Computed values

We ran r2SCAN on a neutral native gallium interstitial (Ga_i) in orthorhombic ordered In0.75Ga0.25As (Pmm2) (32-atom simulation cell) and found that its largest displacement magnitude among host-lattice atoms is 0.121 Å.